Simulation summary

At the r²SCAN with semicore states level, an O atom (bonded to 3 In at 2.07 to 2.16 Å) in amorphous indium zinc oxide with an atomic In:Zn ratio of 2:1 (defect-free quenched configuration #8) (remark: such values missed their lab check; a learned potential made the glass) shows a quadrupole coupling C_Q of ¹⁷O of 3.80 MHz.
At the r2SCAN meta-GGA level, an O atom (bonded to 1 In and 4 Zn; 3.03 Å from the defect) at an O vacancy (charge 0; the missing O was bonded to 1 In and 3 Zn; nearest metals Zn at 1.5 Å, Zn at 2.0 Å, Zn at 2.4 Å, In at 2.5 Å and Zn at 3.1 Å) in amorphous indium zinc oxide with an atomic In:Zn ratio of 1:5 (remark: such values missed their lab check; a learned potential made the glass) shows a quadrupole coupling C_Q of ¹⁷O of -4.00 MHz and a field-gradient asymmetry η of 0.23.
According to LAK on r²SCAN geometries, an O atom (bonded to 2 In and 1 Ga; 3.95 Å from the defect) at interstitial H (charge -1; as a hydroxyl; nearest metals In at 2.5 Å, In at 2.5 Å, In at 2.5 Å, Ga at 2.9 Å and Ga at 3.1 Å) in amorphous In-Ga oxide (In:Ga = 1:2) (remark: such values missed their lab check; a learned potential made the glass; metals trap two of the electrons, and in HSE06 such forms are almost never as stable as charge +1; includes a lasting rearrangement of the glass) has a quadrupole coupling C_Q of ¹⁷O of 5.34 MHz.
At the r2SCAN meta-GGA level, an O atom (bonded to 3 In and 1 Ga; 2.38 Å from the defect) at interstitial H (charge -1; as H on metal; nearest metals In at 1.9 Å, In at 2.0 Å, In at 2.3 Å, Ga at 3.2 Å and In at 3.3 Å) in amorphous indium gallium oxide with an atomic In:Ga ratio of 2:1 (remark: such values missed their lab check; a learned potential made the glass; usually not the lowest form at this charge) shows a quadrupole coupling C_Q of ¹⁷O of 2.74 MHz and a field-gradient asymmetry η of 0.72.
According to LAK on r²SCAN geometries, an O atom (bonded to 3 Ga at 1.86 to 2.24 Å) in amorphous indium gallium oxide with an atomic In:Ga ratio of 1:5 (defect-free quenched configuration #8) (remark: such values missed their lab check; a learned potential made the glass) has a quadrupole coupling C_Q of ¹⁷O of 5.60 MHz.
According to HSE06 on r²SCAN geometries, an O atom (bonded to 1 In and 3 Ga; 2.36 Å from the defect) at an O vacancy (charge 0; the missing O was bonded to 1 In, 1 Ga and 2 Zn; nearest metals Zn at 1.7 Å, In at 1.7 Å, Zn at 1.8 Å, Ga at 2.4 Å and Ga at 3.6 Å) in non-crystalline In–Ga–Zn oxide with [In]:[Ga]:[Zn] = 1:4:1 (remark: such values missed their lab check; a learned potential made the glass) has a quadrupole coupling C_Q of ¹⁷O of 4.22 MHz.
At the LAK on r²SCAN geometries level, an O atom (bonded to 4 Zn at 1.87 to 2.28 Å) in amorphous gallium zinc oxide with an atomic Ga:Zn ratio of 1:1 (defect-free quenched configuration #4) (remark: such values missed their lab check; a learned potential made the glass) shows a quadrupole coupling C_Q of ¹⁷O of -2.92 MHz.
At the LAK on r²SCAN geometries level, an O atom (bonded to 3 In at 2.03 to 2.21 Å) in amorphous indium zinc oxide with an atomic In:Zn ratio of 5:1 (defect-free quenched configuration #4) (remark: such values missed their lab check; a learned potential made the glass) shows a quadrupole coupling C_Q of ¹⁷O of 3.21 MHz.